Computed values

Fe4P4TaV3 (#6) by optB86b-vdW (remark: doubtful: it includes the strain energy of another functional's geometry) => energy relative to the composition-weighted average of VFeP and TaFeP in their Pnma forms 4.673 meV per atom